DFT results

1. amorphous SiO$_{2}$ with 4.1 Si-CH$_{3}$ groups/nm², surface O atom (bonded to Si, and to Zr of the adsorbate; 0.5 Å below the adsorbate-free surface's top heavy atom) beside reacted ZrCl4 (split into Cl3Zr (on O) and Cl (on Si)), adsorbed at an areal density of 0.69/nm²: PBEsol ΔSCF on r2SCAN+rVV10 geometries (remark: its lab check passed, but had no case like this; one small patch, and a learned potential made the glass; other products may be lower) O 1s core-electron binding energy (CEBE) from the adsorbate-free substrate's vacuum level on a scale anchored to one measured line 536.67 eV, O 1s binding energy shift relative to the substrate peak -0.64 eV
2. a-InGaZnO$_{4}$ (cooling rate 270 K/ps), O atom (bonded to 1 In, 1 Ga and 2 Zn; 3.59 Å from the defect) at interstitial H (charge -1; as a hydroxyl; nearest metals Zn at 2.5 Å, Ga at 2.6 Å, Zn at 2.6 Å, Ga at 2.8 Å and In at 2.8 Å): r2SCAN meta-GGA (remark: not checked against measurements; a learned potential made the glass; it may ionize in a larger cell; metals trap two of the electrons, and in HSE06 such forms are almost never as stable as charge +1; without the cell's charged background, about 0.2 eV higher per unit of positive charge; with the core hole its sign may differ) O 1s binding energy shift in the initial-state approximation, relative to the O mean in the pristine film 0.39 eV, ΔE$_{B}$(O 1s, initial state) with respect to the same site in the defect-free cell 0.20 eV
3. bare Ru(0001), (2,4-dimethylpentadienyl)(ethylcyclopentadienyl)ruthenium adsorbed on a full inhibitor layer of butanal (bound by butanal → C4H7O* + ½ H2; 3.8 per nm²), less one molecule per cell,, 1.57 nm² cell: transition-state theory on r2SCAN+rVV10 (remark: not checked against measurements; with estimated vibrations) Arrhenius activation energy E$_{a}$,des for desorption of the intact molecule, T = 250 °C 0.64 eV, log10 A (s⁻¹), molecular desorption, 250 °C 18.9, log10 of the rate coefficient for molecular desorption in s⁻¹ at 150 °C 11.2, log10 of the rate coefficient for molecular desorption in s⁻¹ at 250 °C 12.7
4. hydrogen interstitial defect in a-In-Zn-O, In/Zn = 1/1, simulation cell of 162 atoms, sample ID 7: HISS + transition-state theory with r2SCAN prefactors (remark: a learned potential made the glass; the activation energy is too high, to judge by measurements) defect diffusivity at 100 °C in charge state +1, as log10(D in cm²/s) -17.2, defect diffusivity at 200 °C in charge state +1, as log10(D in cm²/s) -13.9, defect diffusivity at 300 °C in charge state +1, as log10(D in cm²/s) -11.8, defect diffusivity at 400 °C in charge state +1, as log10(D in cm²/s) -10.3
5. Mo/N-terminated β-Mo$_{2}$N(001) with adsorbed MoO(NH$_{3}$)Cl: rev-vdW-DF2 Bader charge on the adsorbate (net) -0.60 e, ΔWF on adsorption, 1.08 nm² per adsorbate -1.01 eV, highest harmonic vibrational frequency of the adsorbate 3465 cm-1
6. Si(100)-(2×1), with one H on each dimer atom, Al atom (bonded to H and 3 Cl) of intact adsorbed AlCl3, coverage 0.85 per nm²: PBEsol ΔSCF on r2SCAN+rVV10 geometries (remark: not checked against measurements) aluminum 2p3/2 core-electron binding energy shift (ΔCEBE) from Al bonded to 3 Cl in gaseous AlCl$_{3}$ -2.84 eV
7. Al in place of one Mo atom 1.1 Å below the Si-terminated tetragonal MoSi2(112) surface: rev-vdW-DF2 h_Al above the clean-surface top atomic plane -1.09 Å, off-centre displacement of the aluminum atom 0.06 Å, Al–Si NN distance 2.63 Å, Al–Mo NN distance 3.20 Å, Bader charge on Al 1.69 e, maximum host-atom displacement 0.34 Å
8. gaseous Zr(SiCl3)Cl3⁻, doublet, anion of: trichloro(trichlorosilyl)zirconium: ωB97X-D3(BJ) r(Zr-Si) 2.668 Å, shortest Zr–Cl bond length (central atom to ligand) 2.390 Å, maximum Zr–Cl distance (central atom to ligand) 2.411 Å, minimum Cl-Zr-Cl angle 109 degrees, widest Cl–Zr–Cl angle 126 degrees, smallest chlorine–zirconium–silicon angle 98 degrees
9. 4H-silicon carbide, pair made of a C antisite on the Si site and a C antisite on the Si site, 4H polytype, charge +2, C1 symmetry, local vibrational mode: the 2nd highest of 4 found about its light atoms: r2SCAN meta-GGA (remark: the structure may be metastable in r2SCAN; the structure changed as it relaxed; further local modes may be missing; may lie within the host's longitudinal optical band) change in harmonic wavenumber when both of the defect's carbon-12 atoms are replaced by carbon-13 -20.6 cm-1
10. Mo(110) (clean surface), ordered monolayer of the phosphonic acid C11H23O3P (R-PO(OH)2 → RPO3H* + ½ H2, R = undec-10-enyl), surface density 4.09 molecules per nm², 2 in each cell: rev-vdW-DF2 (remark: this kind of calculation missed its lab check) monolayer thickness d between the uppermost atoms of the uncoated substrate and of the molecules, neglecting H 13.4 Å
11. 0.5 ML O/W(110) in the (2×1) phase with O in threefold hollows, reaction SiMe3(NMe2) → SiMe3* + NMe2* (dissociative adsorption), 1.13 nm² surface cell: r2SCAN+rVV10 ZPE contribution to the surface reaction barrier E$_{a}$, referenced to the adsorbed reactant -0.02 eV, ZPE contribution to the saddle-point energy relative to the separated reactants -0.03 eV, zero-point energy correction to the adsorption energy before reaction -0.01 eV, zero-point energy correction to the reaction energy from the separated reactants to the product -0.01 eV
12. indium arsenide [F$\bar{4}$3m], (111) coherent twin boundary, rotation twin, electron density of 2×10²⁰ /cm³ in the conduction band: r2SCAN meta-GGA (remark: not checked against measurements) fault energy per unit area 15.6 mJ/m²
13. isolated neutral Pd–Os atom pair, collision: head-on, energy: CM frame, electronic state: lowest found: scalar-relativistic CCSD(T) (remark: not checked against measurements; lacks spin-orbit coupling, which matters here; less sure, as one determinant describes the pair poorly) closest-approach distance at 1 eV 1.910 Å, closest-approach distance at 3 eV 1.824 Å, closest-approach distance at 10 eV 1.648 Å
14. *CH$_{3}$NH → *CH$_{2}$NH + *H on C54-TiSi$_{2}$(111) (Si-terminated): rev-vdW-DF2 (remark: this method missed its lab check) E$_{TS}$ − E$_{IS}$, with the adsorbed reactant as initial state 1.27 eV
15. H-containing amorphous SiBCN (8 at.% H, simulated as Si$_{28}$B$_{24}$N$_{54}$C$_{8}$H$_{10}$), one CO2 molecule, at one cell's bottleneck, in a ring of 5 Si, 4 B, 1 C and 8 N atoms, centred 1.32 Å from the nearest atom of the undisturbed glass, closest contact O to H 2.04 Å, at the transition state: r2SCAN+rVV10 (remark: the glass is a bond-switching model; for the intact gas, which may also react with the glass) net Bader charge on the molecule -0.07 e, length of the molecule's longest bond 1.175 Å, maximum host-atom displacement 1.24 Å, distortion energy of the glass matrix 0.56 eV
16. bixbyite indium oxide [Ia$\bar{3}$], N interstitial, q = +1, S = 1, approximate C1 symmetry: HSE06 hybrid DFT (remark: such values missed their lab check; not corrected for spin contamination) spin-spin contribution to the zero-field splitting D 33944 MHz, magnitude of the zero-field splitting parameter E (spin-spin contribution only) 329 MHz
17. clean TiN(100), reaction MoO2Br2 → MoO2Br* + Br* at a full inhibitor layer of butanethiol (bound by BuSH → C4H9S* + ½ H2; 5.6 per nm²), less one molecule per cell,, 10 Pa gas pressure, 1.78 nm² cell: transition-state theory on optB88-vdW//r2SCAN+rVV10 (remark: not checked against measurements; from a constrained structure, not a true saddle; its electronic state is in doubt; other bonds change too; the inhibitors move aside, over an unknown barrier; the reference layer relaxed to a lower form; the top may be a constrained point on the way into the layer; with estimated vibrations) log10 of the net turnover frequency in s⁻¹ at 250 °C, neglecting competing reactions -1.8, log10 of the net turnover frequency in s⁻¹ at 400 °C, neglecting competing reactions -1.6, log10 of the net turnover frequency in s⁻¹ at 550 °C, neglecting competing reactions -2.0
18. TiN(111) bearing a full monolayer of O on the next N sites, one third of them capped with H, vs. amorphous HfO$_{2}$ at 6.7 OH/nm², initial uptake of MoO2Cl2 after the inhibitor acetylacetone (enol) (100 Pa; a full layer wherever it stays), under 10 Pa of precursor: transition-state theory on optB88-vdW//r2SCAN+rVV10 (no better than guessing on published processes) (remark: r2SCAN+rVV10 missed its lab check on sticking probabilities; first steps on ideal surfaces, not a film's selectivity; one patch of a glass that a learned potential made; the limits are for a further step that takes 1 s or no time; this approach missed its lab check on selectivity; uptake on HfO2 is rough; uptake on oxidised TiN is rough) lower-bound log₁₀ uptake-rate ratio, oxidised TiN/HfO$_{2}$, at 250 °C 6.2, upper limit of lg(R_TiN,ox/R_HfO$_{2}$) at T = 250 °C 7.4
19. ion-pair production in the gas phase (e + Mg(SiH$_{3}$)Cl → MgCl⁺ + SiH$_{3}$⁻ + e): r2SCAN-D4//ωB97X-D3(BJ) (remark: not checked against measurements) 0 K thermochemical threshold energy 8.84 eV
20. the aqueous cleavage of the Ge-Ge bond of Ge(GeH3)(SiH3)(OH)-GeH3 (a cluster model of SiGe) by water, 3 further explicit waters, in pure water, an alternative to the lowest path found, direct path with no adduct: ωB97M-V/C-PCM//B3LYP-D4 (remark: this method missed its lab check; rough, as a constrained structure stands in for a saddle; ωB97M-V's barriers for Ge and SiGe are far above those from measured etch rates) largest free energy barrier at 25 °C measured from the reactants or any preceding minimum 156.4 kJ mol⁻¹
21. complexation reaction [Cr(H$_{2}$O)$_{6}$]³⁺ + C$_{2}$H$_{8}$N$_{2}$ = [Cr(C$_{2}$H$_{8}$N$_{2}$)(H$_{2}$O)$_{4}$]³⁺ + 2 H$_{2}$O in water, ligand, in any protonation state: ethylenediamine: ωB97M-V/SMD//B3LYP-D4 with no outer waters (remark: this method missed its lab check; the method's mean absolute error on like measurements is 8.1 log units) base-10 logarithm of the binding constant K at 25 °C 18.0, ΔG°_rxn(25 °C) -102.8 kJ mol⁻¹
22. amorphous HfO$_{2}$ surface with an OH density of 6.7 nm⁻², reaction O-H* + WF6 → O-WF5* + HF, 1.19 nm² supercell: HSE06-D3(BJ)//r2SCAN+rVV10 (remark: not checked against measurements; one patch of a glass that a learned potential made) reaction energy with the products still adsorbed, referenced to the separated reactants -1.88 eV, reaction energy between isolated reactants and isolated products -1.20 eV, by-product desorption energy 0.67 eV
23. zinc-blende GaAs [F-43m], N on As's site, neutral: HSE06 hybrid DFT d_N–Ga (4 nearest Ga) 2.08 Å, N–Ga bond-stretching stiffness for each of the 4 Ga atoms closest to N 3.6 eV/Å²
24. N3≡Si• dangling bond near the Si$_{3}$N$_{4}$/GaN polar-face interfaces, 1.0 Å into the amorphous Si3N4 from interface 2, the N face, (000-1), of GaN against Si3N4, total charge 0, reaction: Si• + HF → Si-F + H: r2SCAN+rVV10 (remark: one path at one site in one model; the released atom ends up bonded, not free; not checked against measurements) energy of the reaction-path starting point relative to the neutral dangling bond and HF at infinite separation -0.51 eV, transition-state energy relative to the isolated neutral dangling bond and gas-phase HF -0.24 eV, asymptotic reaction energy (separated reactants to separated products) -0.87 eV
25. elementary step *CH$_{3}$C(O)CHC(CH$_{2}$)O → *CH$_{3}$C(O)CHCCH$_{2}$ + *O over Sc/Si-terminated ScSi(010) (lattice parameters ordered c < a < b): r2SCAN+rVV10//rev-vdW-DF2 (remark: the same calculation in rev-vdW-DF2 missed its lab check; the program warned about an electronic state) E$_{TS}$ − E$_{IS}$, with the adsorbed reactant as initial state 1.30 eV
26. gas-phase dissociation TaEtCl → TaCl + C2H5: r2SCAN-D4//ωB97X-D3(BJ) (remark: not checked against measurements; a ground state's spin is unsure) dissociation energy at 0 K 3.34 eV
27. rock salt magnesium oxide, Mg-site As: DD-RSH-CAM (remark: the host's gap may be too wide) (+3/+1) defect level above the top of the valence band 4.31 eV, (+3/+1) defect level below the bottom of the conduction band 4.21 eV, (+1/0) defect level above the top of the valence band 6.57 eV, donor ionization energy (+1/0) 1.95 eV
28. amorphous Si$_{28}$B$_{6}$P$_{4}$O$_{75}$ (BPSG, 3 B : 2 P : 14 Si), reaction P-O + H2 → P-H + H-O of one molecule with one P-O bond, at one 1.57 Å bond picked for a low product, with the attacked P bonded to 4 O, and the leaving O to 1 P and 1 Si at an angle of 163° to the bond, with the molecule beside it, before it reacts: r2SCAN+rVV10 (remark: the glass is a bond-switching model) net Bader charge of the phosphorus atom under attack 3.77 e, partial charge (Bader) on the leaving O -1.61 e, Bader charge on the attacking H atom of the molecule -0.02 e, Bader charge of the transferred hydrogen 0.03 e
29. monoclinic ZrO2 [P21/c], C on Zr's site: r2SCAN with HSE06 band edges (remark: a charge may not be stable; the host's gap may be too narrow; the carriers probably lie mostly on the host's atoms) acceptor ionization energy (0/-1) 4.42 eV, (0/-1) defect level below the bottom of the conduction band 0.79 eV
30. perovskite SrTiO3 with 4 Ba for Sr in 8 formula units, one quasi-random cell, (110) film at +2% biaxial strain, space group Cc: GGA-PBEsol (remark: not checked against measurements; for one orientation of the dopants) strain-induced energy change ΔE from the zero-stress state 38.6 meV per formula unit, mean of the two in-plane principal stresses (tension taken as positive) 4.9 GPa
31. Mo$_{2}$CoB$_{2}$ [Immm], (010) single crystal, transport along [100], fully diffuse surface scattering (p = 0): r2SCAN + a Boltzmann size-effect model (remark: not checked against measurements; its bulk resistivity comes from a calculation that missed its lab check) 295 K resistivity of a square nanowire, 5 nm × 5 nm cross-section 40.1 μΩ cm, 295 K resistivity of a square nanowire, 10 nm × 10 nm cross-section 30.0 μΩ cm, 295 K resistivity of a square nanowire, 20 nm × 20 nm cross-section 25.0 μΩ cm
32. a-GaZnO (Ga:Zn = 2:1), O atom (neighbours Ga at 1.88 Å (which has 4 O), Ga at 1.93 Å (3 O), Zn at 2.10 Å (5 O), Zn at 2.19 Å (4 O); 2.89 Å from the defect) at an O vacancy holding one H (charge 0; as H on metal; the missing O was bonded to 2 Ga and 1 Zn; nearest metals Ga at 1.7 Å, Ga at 2.1 Å, Zn at 2.2 Å, Ga at 3.1 Å and Ga at 3.3 Å): r2SCAN meta-GGA (remark: a learned potential made the glass; it may ionize in a larger cell; this form is never the stable one in HSE06) integrated s spin density within the atom's PAW sphere 0.009 electrons, atomic p spin population (PAW sphere) 0.053 electrons